Simulation summary

Task: estimate the SCAN result for MoC (molybdenum monocarbide) (P63/mmc).
Answer: mean density of states in a window of roughly ±0.2 eV centred on EF 0.303 states/eV per atom

Task: estimate the DFT-PBEsol result for Cu2KBN2 (I4/mmm).
Answer: calculated energy gap 0.20 eV

Q: What does PET-OMAD-S (machine-learned potential) give for LaBaLiTeO6 (F-43m)?
A: The V/N is 13.2 Å3/atom.

Q: What does PBE+U give for vanadium zinc oxide (V7ZnO12) (P-1)?
A: The net spin moment is 0.15 Bohr magnetons per atom.

Task: estimate the GW (G0W0 from PBE) result for wurtzite gallium arsenide.
Answer: calculated minimum direct energy gap 1.269 eV
Experimentally, GaAs (ZnS type, F-43m) has a band gap of 1.35 eV (298 K).

Task: estimate the PET-MAD-S 1.6 (machine-learned potential) result for ordered Sn0.5Ge0.5 (I-4m2) (-1% [110] uniaxial strain).
Answer: V/N 23.3 Å3/atom

Task: estimate the SevenNet-l3i5 (machine-learned potential) result for strontium lead zirconium oxide (SrPbZr2O6) (Pmm2) (uniaxial [010] strain of +1.5%, laterally clamped).
Answer: elastic strain energy 2.420 meV per atom and σ_uniaxial (tensile > 0) 3.358 GPa

Q: What does GFN1-xTB (tight binding) give for indium gallium aluminum phosphide (In4GaAl2P7) (R3m) (at 1 gigapascals)?
A: The V/N is 23.9 Å3/atom.

Task: estimate the PET-MAD-S 1.6 (machine-learned potential) result for InGa5Al2P8 (Cm) (remark: without LO-TO splitting).
Answer: highest phonon wavenumber at q = 0 (without LO–TO splitting) 453 cm^-1

Q: What does DFT (r2SCAN) give for Ge2Mo3C3Sn2 (P3m1) (remark: doubtful: it includes the strain energy of another functional's geometry)?
A: The ΔEf is 0.50 eV/atom.

Q: What does EDIP (force field) give for hexagonal diamond silicon (P63/mmc) (biaxially strained by +4.5% in the (0001) plane)?
A: The frequency of the lowest Γ-point optical mode (negative values denote imaginary frequencies) is 170.6 cm^-1.

Task: estimate the DFT-PBEsol result for the Mn-Hg-Pb compound Mn4HgPb (P-6m2) (biaxially strained by +1.2% in the (10-10) plane) (remark: doubtful).
Answer: elastic strain energy 1.884 meV per atom

Task: estimate the DFT (r2SCAN) result for potassium silver cobalt oxide (K2Ag4Co2O5) (P21/c).
Answer: maximum local spin moment 2.480 Bohr magnetons

Task: estimate the DFT (r2SCAN) result for Zn2SSe (P-4m2).
Answer: volumetric mass density 4.760 g cm⁻³, mean nearest-neighbour distance 2.373 Å, cell parameter a 3.905 Å, lattice constant c 5.531 Å and shortest interatomic distance involving Zn 2.353 Å

Q: What does DFT-PBE give for ordered Hf0.5Zr0.5O2 (P-4m2) (at 3 gigapascals)?
A: The frequency of the lowest Γ-point optical mode (negative values denote imaginary frequencies) is 78.53 cm^-1, the mean electronic dielectric constant ε∞ is 5.275, the n_avg (long-wavelength limit, mean over directions) is 2.297 and the signed birefringence (nε − nω) is -0.127.

Q: What does HSE06@PBE give for SnHfGe4Si2O16 (Cm)?
A: The calculated minimum direct energy gap is 4.027 eV.

Q: What does DFT (r2SCAN) give for MoGeSi (Pnma) (+2.4% biaxial strain in the (001) plane)?
A: The mean density of states in a window of roughly ±0.4 eV centred on EF is 0.098 states/eV per atom.

Task: estimate the DFT (LDA) result for platinum palladium nickel silicide (PtPd2NiSi4) (Pm).
Answer: cell parameter a 5.424 Å, lattice constant b 3.462 Å, lattice constant c 5.837 Å, volumetric mass density 8.773 g cm⁻³, mean nearest-neighbour distance 2.354 Å and lattice angle β of the conventional cell 90.26 degrees

Task: estimate the DFT-PBEsol result for TaNbO5 (C2/m) (at 6 GPa).
Answer: V/N 13.4 Å3/atom

Task: estimate the PBE+D3(BJ) result for AlMgSe2I (P2/m).
Answer: modulus of rigidity (Hill average) 15.47 GPa, Young's modulus (Voigt–Reuss–Hill average) 40.63 GPa, Poisson's ratio νH in the Hill approximation 0.313, isotropic aggregate VP 3.724 km/s and shear sound speed (polycrystalline) 1.942 km/s

Task: estimate the PET-OMat-S (machine-learned potential) result for ordered Cd0.5Zn0.5S (P3m1) (biaxially strained by -2.4% in the (10-10) plane).
Answer: elastic strain energy 8.446 meV per atom and direction-averaged in-plane stress σip (positive for tension) -2.441 GPa

Task: estimate the DFT (LDA) result for ordered PtReSe3.5Te0.5 (Pm).
Answer: mean density of states in a window of roughly ±0.4 eV centred on EF 0.591 states/eV per atom

Q: What does GFN1-xTB (tight binding) give for cobalt nickel silicide (CoNiSi4) (P4/mmm) (-1.5% [100] uniaxial strain)?
A: The elastic strain energy is 1.200 meV per atom and the σ_uniaxial (tensile > 0) is -1.673 GPa.

Task: estimate the DFT (r2SCAN) result for rhombohedral bismuth ferrite (uniaxial [0001] strain of +3%, laterally clamped) (remark: not the ground state).
Answer: net spin moment 1.00 Bohr magnetons per atom
Experiment gives BiFeO3 (perovskite) a saturation moment per atom of 0.01 μB (in a saturating field, 5 K, weak ferromagnetism of canted antiferromagnet, epitaxial film, SQUID magnetometry).